First-principles data

Compound & Space group & Theory & Result \\
\hline
Fe$_2$CuInSe$_4$ & I$\bar{4}$2m & r²SCAN+rVV10 & calculated E$_{gap}$ (HOMO-LUMO) 0.185 eV \\
WTaS$_2$Se$_2$ & P3m1 & r²SCAN+rVV10 & density of states within about 0.4 eV of the Fermi energy 0.347 states/eV per atom \\